DFT results

crystal	case	method	remark	result
a Ga dangling bond (backed by three N) near the interface of HfO2 on GaN(0001)	0.7 Å into the GaN from interface 1, the Ga face, (0001), of GaN against HfO2, total charge 0, reaction: Ga• + H2 → Ga-H + H	HISS	one path at one site in one model; the end was held apart, and is no minimum; the released atom ends up bonded, not free; not checked against measurements	E_FS relative to neutral DB + H2(g) 1.09 eV
threefold-coordinated Ga atom with one dangling bond and three N neighbours, near the interface between Si3N4 and the polar faces of GaN	0.6 Å into the GaN from interface 1, the Ga face, (0001), of GaN against Si3N4, total charge 0, reaction: Ga• + H2 → Ga-H + H	LC-ωPBE	one path at one site in one model; the released atom ends up bonded, not free; an end point may not be fully relaxed; not checked against measurements	E_FS relative to neutral DB + H2(g) 1.23 eV; reaction energy for infinitely separated reactants and products 0.89 eV
threefold-coordinated Si atom with one dangling bond and three C neighbours, near the interface between SiO2 and 4H-SiC(1-100)	0.3 Å into the 4H-SiC from interface 2, total charge 0, reaction: Si• + H2 → Si-H + H	LC-ωPBE	one path at one site in one model; the end is hardly a minimum; the same calculation in HSE06 missed its lab check	E_FS relative to neutral DB + H2(g) 0.83 eV
N dangling bond (backed by three Ga) near the interface of SiO2 on GaN(1-100)	0.8 Å into the GaN from interface 1, total charge 0, reaction: N• + H2 → N-H + H	RPBE	one path at one site in one model; the products have a lower arrangement; not checked against measurements	E_FS relative to neutral DB + H2(g) 0.28 eV
threefold-coordinated C atom with one dangling bond and three Si neighbours, near the interface between Al2O3 and 4H-SiC(0001)	1.0 Å into the 4H-SiC from interface 2, the C face, (000-1), of 4H-SiC against Al2O3, total charge 0, reaction: among the atoms of C• + H2, a step that breaks C-H and Al-H and forms C-H, Al-H and Al-H	HSE06	one path at one site in one model; the dangling bond's spin starts on another atom; an end point may not be fully relaxed; this method missed its lab check	E_FS relative to neutral DB + H2(g) 0.76 eV; reaction energy for infinitely separated reactants and products 0.32 eV
Si DB (back bonds: 2 Ge, 1 Si) near the HfO2/SiO2/Si0.75Ge0.25(001) interface (Si0.75Ge0.25 pseudomorphic to Si)	0.6 Å into the Si0.75Ge0.25 from interface 4, the lower (001) face of Si0.75Ge0.25 against SiO2, total charge 0, reaction: Si• + H2 → Si-H + H	HISS	one path at one site in one model; the released atom ends up bonded, not free; an end point may not be fully relaxed; the path dips below its end; the same calculation in HSE06 missed its lab check	E_FS relative to neutral DB + H2(g) 0.96 eV
a Ga dangling bond (backed by three N) near the interface of Al2O3 on Al0.25Ga0.75N(0001)	0.9 Å into the Al0.25Ga0.75N from interface 1, the Ga face, (0001), of Al0.25Ga0.75N against Al2O3, total charge 0, reaction: Ga• + H2 → Ga-H + H	HISS	one path at one site in one model; the end was held apart, and is no minimum; not checked against measurements	E_FS relative to neutral DB + H2(g) 1.42 eV
unsaturated bond on a Ga atom bonded to three As atoms, close to the interface of HfO2 on GaAs(110)	1.0 Å into the GaAs from interface 1, the upper (110) face of GaAs against HfO2, total charge 0, reaction: Ga• + H2 → Ga-H + H	HSE06	one path at one site in one model; the H2 is bound to the site; the released atom ends up bonded, not free; an end point may not be fully relaxed; the products have a lower arrangement; not checked against measurements	E_FS relative to neutral DB + H2(g) 0.73 eV
germanium dangling bond with three silicon neighbors near the interface between SiO2 and relaxed Si0.75Ge0.25(001)	0.5 Å into the Si0.75Ge0.25 from interface 2, total charge 0, reaction: Ge• + H2 → Ge-H + H	HSE06	one path at one site in one model; the end is hardly a minimum; this method missed its lab check	E_FS relative to neutral DB + H2(g) 1.42 eV
a Ga dangling bond (backed by two Sb and one O) near the interface of Al2O3 on Ga-terminated GaSb(001)	0.2 Å into the GaSb from interface 1, the upper cation-terminated (001) face of GaSb against Al2O3, total charge 0, reaction: Ga• + H2 → Ga-H + H	r2SCAN+rVV10	one path at one site in one model; the released atom ends up bonded, not free; the products have a lower arrangement; not checked against measurements	E_FS relative to neutral DB + H2(g) 0.58 eV
unsaturated bond on a Ga atom bonded to three N atoms, close to the interface of Al2SiO5 on GaN(0001)	0.9 Å into the GaN from interface 1, the Ga face, (0001), of GaN against Al2SiO5, total charge 0, reaction: Ga• + H2 → Ga-H + H	HISS	one path at one site in one model; the end was held apart, and is no minimum; the released atom ends up bonded, not free; not checked against measurements	E_FS relative to neutral DB + H2(g) 1.49 eV
Ge dangling bond with two Ge and one O back bonds near the Ge(001)/Al2O3 interface	0.3 Å into the Ge from interface 2, the lower (001) face of Ge against Al2O3, total charge 0, reaction: Ge• + H2 → Ge-H + H	RPBE	one path at one site in one model; the released atom ends up bonded, not free; an end point may not be fully relaxed; not checked against measurements	E_FS relative to neutral DB + H2(g) 1.19 eV; reaction energy for infinitely separated reactants and products 2.06 eV
Si dangling bond back-bonded to three O atoms near the SiO2/Si(001) interface	3.1 Å into the amorphous SiO2 from interface 1, total charge 0, reaction: Si• + H2 → Si-H + H	HISS	one path at one site in one model; the products have a lower arrangement; the same calculation in HSE06 missed its lab check	E_FS relative to neutral DB + H2(g) 0.18 eV
a Ge dangling bond (backed by three O) near the interface of nitrided GeO2 on Ge(001)	5.1 Å into the amorphous GeO2 from interface 1, total charge 0, reaction: Ge• + H2 → Ge-H + H	RPBE	one path at one site in one model; the end was held apart, and is no minimum; not checked against measurements	E_FS relative to neutral DB + H2(g) 1.56 eV
N-Si2 dangling bond near the polar Al0.25Ga0.75N/Si3N4 interfaces	1.8 Å into the amorphous Si3N4 from interface 2, the N face, (000-1), of Al0.25Ga0.75N against Si3N4, total charge 0, reaction: among the atoms of N• + H2, a step that breaks N-H and N-H and forms N-Si, N-H and Si-H	HSE06	one path at one site in one model; the dangling bond's spin starts on another atom; the products have a lower arrangement; not checked against measurements	E_FS relative to neutral DB + H2(g) -0.23 eV
near-interface Si dangling bond backed by three Si, HfSiO4 on Si(001)	0.6 Å into the Si from interface 1, the upper (001) face of Si against HfSiO4, total charge 0, reaction: Si• + H2 → Si-H + H	r2SCAN	one path at one site in one model; the released atom ends up bonded, not free; the products have a lower arrangement; the same calculation in HSE06 missed its lab check	E_FS relative to neutral DB + H2(g) 1.06 eV
a Ga dangling bond (backed by two As and one O) near the interface of Al2O3 on cation-terminated In0.5Ga0.5As(001)	0.5 Å into the In0.5Ga0.5As from interface 2, the lower cation-terminated (001) face of In0.5Ga0.5As against Al2O3, total charge 0, reaction: Ga• + H2 → Ga-H + H	RPBE	one path at one site in one model; the released atom ends up bonded, not free; the end is hardly a minimum; not checked against measurements	E_FS relative to neutral DB + H2(g) 1.40 eV
Si2N2O on a Si(001) substrate	Si dangling bond (backed by three Si, a centre of the Pb family) near the interface, 0.8 Å into the Si from interface 1, total charge 0, reaction: Si• + H2 → Si-H + H	r2SCAN+rVV10	one path at one site in one model; the released atom ends up bonded, not free; an end point may not be fully relaxed; the products have a lower arrangement; the same calculation in HSE06 missed its lab check	E_FS relative to neutral DB + H2(g) 0.54 eV